{"compound": "NaLiAg2In4S8", "space_group": "C2", "system": "+4.5% biaxial strain in the (001) plane, other dimensions held", "method": "CHGNet 0.3.0+D3(BJ) (machine-learned potential)", "energy relative to the unstrained cell [meV/atom]": 22.34, "mean in-plane stress, positive in tension [GPa]": 2.922}
{"compound": "Ti5HfN6", "space_group": "C2/m, monoclinic", "system": "-0.8% equibiaxial strain in (010)", "method": "GFN1-xTB (tight binding)", "energy relative to the unstrained cell [meV/atom]": 1.363, "mean in-plane stress, positive in tension [GPa]": -3.265}
{"compound": "Ru2NbSr3O9", "space_group": "Cmmm, orthorhombic", "system": "-1% equibiaxial strain in (001)", "method": "MACE-MPA-0 (machine-learned potential)", "energy relative to the unstrained cell [meV/atom]": 2.063, "mean in-plane stress, positive in tension [GPa]": -2.593}
{"compound": "GeS2", "system": "2D sheet, uniaxial strain of +3% in the sheet plane, transverse to the shortest primitive vector, no Poisson relaxation", "method": "vdW-DF-cx", "energy relative to the unstrained cell [meV/atom]": 8.185, "uniaxial stress, positive in tension [N/m]": 2.060}
{"compound": "SrCsCl3", "space_group": "P1, triclinic", "system": "under +0.75% shear between [100] and [010]", "method": "PBE", "energy relative to the unstrained cell [meV/atom]": 0.042, "shear stress [GPa]": 0.046}
{"compound": "SnGeRhVTe6", "system": "sheet, +1.2% biaxial strain in its plane", "method": "CHGNet 0.3.0 (machine-learned potential)", "energy relative to the unstrained cell [meV/atom]": 1.152, "mean in-plane stress, positive in tension [N/m]": 0.361}
{"compound": "ordered Si0.5Ge0.5", "space_group": "I-4m2, tetragonal", "system": "+2% [110] uniaxial strain", "method": "PBEsol", "energy relative to the unstrained cell [meV/atom]": 2.719, "uniaxial stress, positive in tension [GPa]": 2.163}
{"compound": "TiCdN2", "space_group": "R-3m, rhombohedral", "system": "+0.8% equibiaxial strain in (0001)", "method": "PET-OMat-S (machine-learned potential)", "energy relative to the unstrained cell [meV/atom]": 1.962, "mean in-plane stress, positive in tension [GPa]": 3.363}
{"compound": "Al2BiScO6", "space_group": "R3, rhombohedral", "system": "+1.6% [0001] uniaxial strain", "method": "MACE-MPA-0 (machine-learned potential)", "energy relative to the unstrained cell [meV/atom]": 1.629, "uniaxial stress, positive in tension [GPa]": 3.023}
{"compound": "ordered Cd0.5Zn0.5Se", "space_group": "P6_3mc, hexagonal", "system": "-3% equibiaxial strain in (0001)", "method": "PET-OMat-S (machine-learned potential)", "energy relative to the unstrained cell [meV/atom]": 13.93, "mean in-plane stress, positive in tension [GPa]": -2.892}
{"compound": "SnTiBa2O6", "space_group": "Fm-3m, cubic", "system": "under biaxial strain of +2.4% in the (001) plane, other dimensions fixed", "method": "PET-OMat-S (machine-learned potential)", "energy relative to the unstrained cell [meV/atom]": 15.80, "mean in-plane stress, positive in tension [GPa]": 7.140}
{"compound": "ordered Ge1.5Si1.5N4", "space_group": "C2, monoclinic", "system": "+2.25% equibiaxial strain in (010)", "method": "MACE-MPA-0 (machine-learned potential)", "energy relative to the unstrained cell [meV/atom]": 10.45, "mean in-plane stress, positive in tension [GPa]": 6.813}
{"compound": "HfTiCSi", "space_group": "R3m", "system": "+4.5% biaxial strain in the (0001) plane", "method": "r2SCAN", "remark": "doubtful", "energy relative to the unstrained cell [meV/atom]": 41.31}
{"compound": "Cu2O", "space_group": "Pn-3m", "system": "+1.5% biaxial strain in the (001) plane, other dimensions held", "method": "rigid-ion Morse (force field)", "energy relative to the unstrained cell [meV/atom]": 3.790, "mean in-plane stress, positive in tension [GPa]": 2.992}
{"compound": "ordered Sn0.25Ge0.75O2", "space_group": "C2/m, monoclinic", "system": "under biaxial strain of +1% in the (001) plane, other dimensions fixed", "method": "PBE", "energy relative to the unstrained cell [meV/atom]": 2.765, "mean in-plane stress, positive in tension [GPa]": 4.668}
{"compound": "laitakarite (Bi4Se3)", "system": "-0.8% equibiaxial strain in (0001)", "method": "PET-OMAD-S+D3(BJ) (machine-learned potential)", "energy relative to the unstrained cell [meV/atom]": 0.381, "mean in-plane stress, positive in tension [GPa]": -0.268}